DFT results

Q: What does r2SCAN give for Zn5Rh4Mn [C2/m]?
A: The B0 is 171 GPa.

Task: estimate the r2SCAN result for Zn4NiY5 [P4/mmm].
Answer: ε2 at 3 eV excluding the intraband (Drude) term 12 and ε2 at 5 eV excluding the intraband (Drude) term 5.6

Task: estimate the r2SCAN result for AlZnTa4C2 [P-6m2].
Answer: absorption cross section per particle volume (C_abs/V) for a small sphere immersed in water, 400 to 700 nm 14 μm²/μm³ and absorption cross section per particle volume (C_abs/V) for a small sphere immersed in water, 700 to 1350 nm 4.7 μm²/μm³

Task: estimate the r2SCAN result for Ga6Au2Pt [Immm].
Answer: R(450 nm) 58 %, R(550 nm) 54 %, R(633 nm) 67 % and R(650 nm) 69 %